DFT results

Within r2SCAN, monoclinic Ga₅CuPd (space group #15) is found to have a states at the Fermi level of 0.21 per eV per atom. monoclinic SbH₂Cl₆ (space group #15) was studied in r2SCAN+rVV10 shifted to the HSE06 gap, where its theoretical onset above band gap equals 0.03 eV, its onset of direct absorption at 10 per μm equals 1.14 eV, its direct absorption at 589 nm equals 0.00 per μm and its efficiency of an ideal solar cell 0.5 μm thick by direct absorption equals 15.0 %. Within r2SCAN+rVV10, trigonal Mg₂BaRb₃Cl₉ (space group #164) is found to have an electron effective mass of 0.54 electron masses. rhombohedral thallium antimony telluride (space group #166) was studied in r2SCAN+rVV10, where its electron effective mass equals 0.13 electron masses. Within r2SCAN+U, rhombohedral RbNpAs₂O₈ (space group #148) is found to have a magnetisation of 0.11 T. Within r2SCAN, hexagonal Ga₂Ni₄HfSc (space group #187) is found to have a permittivity at 633 nm (ε1) of -0.97 and a permittivity at 633 nm (ε2) of 13. orthorhombic Pd₃Y₂Ge₅ (space group #72) was studied in r2SCAN, where its mean Bader charge (Y) equals 1.74 e, its mean Bader charge (Pd) equals -0.82 e and its mean Bader charge (Ge) equals -0.21 e. Within r2SCAN, CeRhSb (space group F-43m) is found to have a formation energy of -1.06 eV per atom. Mg7Pt2Au2 (space group Imm2) was studied in r2SCAN, where its width of hyperbolic range equals 0.00 eV and its mean interband ε2 from 800 to 2500 nm equals 50. Within r2SCAN, monoclinic Cu₂BS₃ (space group #9) is found to have a mean Bader charge (Cu) of 0.60 e, a mean Bader charge (B) of 1.57 e and a mean Bader charge (S) of -0.92 e. Within r2SCAN, B19 PdTi (space group #51) is found to have a field gradient Vzz (Ti) of 1.42 ×10²¹ V/m², a field gradient's asymmetry (Ti) of 0.86, a quadrupole coupling size (Ti) of 8.50 MHz and a highest NQR line (Ti) of 1.68 MHz. Within r2SCAN, tetragonal InRh₂Sc (space group #123) is found to have an elastic constant (C11) of 239 GPa, an elastic constant (C12) of 116 GPa, an elastic constant (C13) of 134 GPa, an elastic constant (C33) of 229 GPa, an elastic constant (C44) of 84.0 GPa and an elastic constant (C66) of 96.7 GPa. Sr2Pt4Al3Ge (space group P-4m2) was studied in r2SCAN, where its width of hyperbolic range equals 0.00 eV and its mean interband ε2 from 800 to 2500 nm equals 36. Within r2SCAN, monoclinic CoAgIO₆ (space group #5) is found to have a field gradient Vzz (I) of 5.43 ×10²¹ V/m², a field gradient's asymmetry (I) of 0.84, a quadrupole coupling size (I) of 90.3 MHz and a highest NQR line (I) of 24.5 MHz. trigonal V₃TaC₂As₂ (space group #156) was studied in r2SCAN, where its plasma frequency equals 4.03 eV, its rms Fermi velocity equals 4.00 ×10⁵ m/s, its resistivity times mean free path equals 12.7 ×10⁻¹⁶ Ω m², its lowest plasma frequency equals 3.84 eV, its highest plasma frequency equals 4.37 eV and its resistivity times mean free path along best axis equals 11.1 ×10⁻¹⁶ Ω m². rhombohedral MnH₄P₂O₄ (space group #148) was studied in r2SCAN, where its field gradient Vzz (Mn) equals -1.21 ×10²¹ V/m², its field gradient's asymmetry (Mn) equals 0.67, its quadrupole coupling size (Mn) equals 9.65 MHz and its highest NQR line (Mn) equals 2.69 MHz.